Simulation summary

Within r2SCAN, Nb2TiO6 in P42nm is found to have an E_f of -2.94 eV/atom.

Within r2SCAN+rVV10, NbBiBa2O6 in C2/m is found to have a mean atomic volume of 15.6 Å³ per atom.

NdNa3Br6 in R-3 was studied in HSE06 (remark: 4f levels left out), where its calculated band gap equals 5.40 eV.

Within HSE06, Co2Ge3O8 in Pmn21 is found to have a calculated band gap of 3.57 eV.

ZnAg2GeTe4 in I-4 was studied in phonons at Γ and the response to a field (r2SCAN+rVV10), where its static dielectric constant used in AMSET equals 13.7 and its effective POP energy equals 19 meV.

Within r2SCAN, the (01-12) surface plane of Co8NbZr3 in R3m is found to have a surface energy of 2.45 J/m².

Within Slack's formula on r2SCAN+U's elastic constants, V2HfO6 in C2/m is found to have a κ_L (Slack, 300 K) of 4.3 W/m·K.

Hf3TiN2 in C2/m was studied in r2SCAN (remark: the magnetic order is undecided), where its magnetic moment per atom equals 0.00 μB/atom.

Within r2SCAN, NiV3Zr2 in P63/mmc is found to have a charge-current spin polarization P_j (majority spin positive) of 0.00 %, a smallest principal plasma frequency of 2.11 eV, a maximum directional plasma frequency ω_p,max of 3.12 eV, a product of bulk resistivity and electron mean free path of 18.9 10⁻¹⁶ Ω m², a ρ × λ (best axis) of 12.5 10⁻¹⁶ Ω m² and a (ρλ)_max (worst axis) of 25.5 10⁻¹⁶ Ω m².

CuYS2 in Pnma was studied in strained cells' levels (r2SCAN, without spin-orbit coupling), where its electron deformation potential equals 1.0 eV.

NbCs4O4 in I-4 was studied in rev-vdW-DF2, where its mean atomic volume equals 33.4 Å³ per atom.

Within r2SCAN+rVV10, Ba3Rh2In2 in C2/m is found to have an E_f of -0.33 eV/atom.

AlGa2Er6 in Immm was studied in r2SCAN+rVV10 (remark: 4f moments left out), where its magnetic moment per atom equals 0.00 μB/atom.

Fe3Zr in R-3m was studied in r2SCAN, where its E_f equals -0.14 eV/atom.

Sc6AsS3 in P21/m was studied in r2SCAN, where its mean atomic volume equals 19.7 Å³ per atom.

Within HSE06, with r2SCAN's spin-orbit correction and a shift set by hand, wurtzite-derived MoZn3N4 (wavelength: 355, thickness: 2000, diameter: 50, bias: 3, gap: HSE06, bands: semilocal, shift: -0.79) (remark: with an input set by hand) is found to have a calculated energy gap of the photodiode's absorbing layer of 2.49 eV.

GeSbTe3 in P-31m (spin polarization neglected) was studied in r2SCAN+D4, where its mean atomic volume equals 33.2 Å³ per atom.

Within r2SCAN, CdCa2O3 in P-3m1 is found to have a largest principal value of the r2SCAN BTE lattice thermal conductivity tensor at 300 K of 9.57 W/m·K.

Within Boltzmann equation in r2SCAN, distrontium stannate in P42/ncm is found to have a wave-like tunneling fraction of the lattice thermal conductivity at 300 K from the Boltzmann transport equation with r2SCAN of 23.53 %, a ratio of maximum to minimum directional lattice thermal conductivity at 300 K from the Boltzmann transport equation with the r2SCAN functional of 1.63, a lowest directional κ_L at 300 K (r2SCAN, phonon BTE) of 1.68 W/m·K, a r2SCAN BTE mode-averaged phonon linewidth normalized by frequency at 300 K of 4.36 % and an avg. lattice thermal conductivity (LTC) at 300 K with the r2SCAN meta-GGA of 2.39 W/m·K.

digallium tetrachloride in Pnna was studied in r2SCAN's bands fitted to HSE06's (with spin-orbit coupling), where its energy gap E_g of the band structure used, at the HSE06+SOC level equals 4.81 eV.

Within r2SCAN, the (211) surface plane of pentavanadium trisilicide in I4/mcm is found to have a surface energy of 2.61 J/m².

FeN in F-43m was studied in r2SCAN, where its proportion of the positive part of the thermal expansion coefficient α at 300 K cancelled by phonons with Grüneisen parameter γ < 0, from the r2SCAN functional equals 62 % and its orientationally averaged coefficient of linear thermal expansion α_L at 300 K from fully quasiharmonic r²SCAN calculations equals 1.4 ×10⁻⁶ K⁻¹.

Within r2SCANh, Ti3PbO7 in P21/m is found to have an E_f of -3.01 eV/atom.

Y5GeS4 in I4/m was studied in r2SCAN, where its compression modulus equals 90 GPa.

ferroelectric LiTaO3 in R3c (temperature: 300) was studied in Boltzmann equation in the hybrid HSE06, where its HSE06-BTE ⟨κ_l⟩ at 300 K equals 5.96 W/m·K, its phonon thermal conductivity κ_ph in the direction where it is lowest, from the Boltzmann equation with HSE06 at 300 K equals 5.31 W/m·K, its lattice thermal conductivity anisotropy ratio κ_max/κ_min at 300 K (BTE, HSE06) equals 1.37, its mean relative phonon linewidth at 300 K (BTE, HSE06) equals 3.10 % and its fractional contribution of the wave-like channel to κ_ph at T = 300 K (BTE, HSE06 force constants) equals 7.00 %. In experiments on LiTaO3 (R3c), the thermal conductivity is 4.4 W/(m K) (trigonal).

Within strained cells' stresses (r2SCAN+rVV10), Cd2SiS4 in I-4 (temperature: 600, bands: hse06, carriers: holes, doping: 19) is found to have a longitudinal modulus used as AMSET input of 69 GPa.

Within r2SCAN, B11 AuTi in P4/nmm is found to have a magnetic moment per atom of 0.00 μB/atom.

Within r2SCAN+U with the gap of HSE06, with independent particles, O'3-sodium nickel dioxide in C2/m is found to have a k_film(365 nm) of 0.17 and a film RI at 365 nm of 2.67.

W2Si in I4/mcm was studied in optB86b-vdW, where its E_f equals -0.11 eV/atom.

Within r2SCAN, with independent particles, AlPd6V in P4/mmm is found to have a k_film(365 nm) of 3.20 and a film RI at 365 nm of 1.93.

Within r2SCAN, RhZr3N in Cmcm is found to have a mean atomic volume of 16.9 Å³ per atom.

Ti2Si in I4/mmm was studied in r2SCAN, where its charge-current spin polarization P_j (majority spin positive) equals 0.00 %, its smallest principal plasma frequency equals 3.15 eV, its maximum directional plasma frequency ω_p,max equals 3.38 eV, its product of bulk resistivity and electron mean free path equals 18.9 10⁻¹⁶ Ω m², its ρ × λ (best axis) equals 18.3 10⁻¹⁶ Ω m² and its (ρλ)_max (worst axis) equals 19.3 10⁻¹⁶ Ω m².